formula & symmetry & system & functional & remark & trap level E$_{t}$ − E$_{v}$ (4+/3+) [eV] & trap depth E$_{c}$ − E$_{t}$ (4+/3+) [eV] & trap level E$_{t}$ − E$_{v}$ (3+/2+) [eV] & trap depth E$_{c}$ − E$_{t}$ (3+/2+) [eV] & trap level E$_{t}$ − E$_{v}$ (2+/1+) [eV] & trap depth E$_{c}$ − E$_{t}$ (2+/1+) [eV] \\
\hline
K-phase YSiO$_{2}$N & C2/c, monoclinic & C$_{\mathrm{O}}$ center, site (0.16, 0.48, 0.7), multiplicity 8, Wyckoff letter f & r2SCAN with HSE06 band edges & By its imaginary polar vibration the perfect crystal would distort at 0 K, and these numbers are for the undistorted form & 1.40 & 4.37 & 1.58 & 4.19 & 2.29 & 3.48 \\